Compound & Symmetry & Method & Remark & Result \\
\hline
CaPdAu6 & I4/mmm & r²SCAN & - & enthalpy of formation -0.32 eV/atom \\
Bi2SnTe & I-42d & r²SCAN & - & enthalpy of formation 0.24 eV/atom \\
Ba2CaSe3 & P-3m1 & DFT-LDA & without LO-TO splitting & highest optical phonon frequency at Γ 218 cm^-1 \\
NaSbTe2 & P4mm & r²SCAN & - & enthalpy of formation -0.51 eV/atom \\
Ba3Bi4O9 & R32 & MACE-MPA-0 (machine-learned potential) & - & cell volume per atom 21.4 A^3/atom \\
Ni3In2Ge & P6/mmm & GGA-PBEsol & - & mean density of states in a window of roughly ±0.2 eV centred on E_F 0.563 states/eV per atom \\
YScIn2N4 & R-3m & GGA-PBEsol & - & enthalpy of formation -0.90 eV/atom \\
Y3CoZn2 & P4/mmm & DFT-LDA & - & mean density of states in a window of roughly ±0.2 eV centred on E_F 0.911 states/eV per atom; largest atomic spin magnetic moment 0.000 Bohr magnetons \\